Computed values

DFT (PBEsol) gives ordered Hf0.25Zr0.5Ti0.25O2 (No. 111) (remark: doubtful) a hole effective mass mh* harmonically averaged over directions of 2.268 m₀.
DFT-LDA gives Ga5AlP5As (No. 8) (at 1.5 GPa) a hole effective mass mh* harmonically averaged over directions of 0.230 m₀.
revTPSS gives ordered Sn0.25Si0.75O2 (No. 65) (on the lattice of GeSi3O8) a hole effective mass mh* harmonically averaged over directions of 1.276 m₀.
GFN1-xTB (tight binding) gives ordered W0.25Mo0.75Se2 (No. 25) (+1.5% biaxial strain in the (010) plane, other dimensions held) (remark: doubtful: it relaxed to a cell whose proportions differ from the given one's by over 8%) a hole effective mass mh* harmonically averaged over directions of 0.937 m₀, a strain energy of 4.334 meV per atom and an avg. in-plane stress (+ = tension) of 2.327 GPa.